DFT results

Within LAK on r2SCAN geometries, an O atom (bonded to 1 In, 1 Ga and 1 Zn at 1.83 to 2.07 Å) in amorphous InGaZnO4 generated with a cooling rate of 3 K/ps (pristine, quenched model 8) (remark: such values missed their lab check; a learned potential made the glass; the sign means little, as η is near 1) is found to have a ¹⁷O C_Q of 2.81 MHz.
An O atom (bonded to 2 In and 2 Zn at 2.04 to 2.27 Å) in indium zinc oxide (amorphous, 1 In per 1 Zn) (pristine, quenched model 4) was studied in r2SCAN with semicore states (remark: such values missed their lab check; a learned potential made the glass), where its ¹⁷O C_Q equals -1.84 MHz.